First-principles data

Crystal	System	Theory	Remark	Density [g/cc]	Effective phonon frequency of the polar modes [1/cm]
polar orthorhombic Hf0.5Zr0.5O2 (space group 29) with cation-site Cr at 12.5% and compensating O vacancies on 3.12% of the O sublattice	fully relaxed Hf14Zr14Cr4O62 supercell, one special quasi-random structure	r²SCAN+rVV10	-	7.804	306
Hf0.5Zr0.5O2 with the monoclinic P21/c structure, Lu acceptors on 6.25% of the cation sublattice, O-site vacancies (1.56%) providing charge compensation	polar-phase (111) in-plane lattice, ε∥ = +2%, this phase in its lowest-energy epitaxial orientation, single quasirandom Hf15Zr15Lu2O63 supercell	r²SCAN+rVV10	-	8.293	338
Si-doped monoclinic HfO2 (P21/c) with 18.8% of cation sites substituted	fully relaxed Hf26Si6O64 supercell, one special quasi-random structure	r²SCAN+rVV10	the monoclinic phase is strongly distorted	9.173	331
Hf0.5Zr0.5O2 with the monoclinic P21/c structure, Y acceptors on 6.25% of the cation sublattice, O-site vacancies (1.56%) providing charge compensation	polar-phase (001) in-plane lattice, ε∥ = +3%, this phase in its lowest-energy epitaxial orientation, single quasirandom Hf15Zr15Y2O63 supercell	r²SCAN+rVV10	-	7.615	336
Pca2₁ Hf0.5Zr0.5O2 with In on 3.12% and Ta on 3.12% of the cation sites	fully relaxed Hf15Zr15InTaO64 supercell, one special quasi-random structure	r²SCAN+rVV10	-	8.318	308
polar o-phase Hf0.5Zr0.5O2 (Pca2_1) doped with Mg on 3.12% of cation sites, with 1.56% of the O sites vacant for charge compensation and a further 3.12% vacant uncompensated	fully relaxed Zr16Hf15MgO61 supercell, one special quasi-random structure	r²SCAN+rVV10	-	8.008	301
polar orthorhombic ZrO2 (space group 29) with cation-site Y at 6.25% and compensating O vacancies on 1.56% of the O sublattice	(111)-oriented film at -1% biaxial strain, single Zr30Y2O63 special quasirandom structure	r²SCAN+rVV10	-	6.004	305
tetragonal HfO2 in P42/nmc with non-compensating O vacancies at 1.56% of the O sites	pseudomorphic to the polar phase's (111) plane biaxially strained by +2%, adopting its own minimum-energy orientation, Hf32O63 cell	r²SCAN+rVV10	the tetragonal cell is distorted, and is tetragonal only on average	10.428	234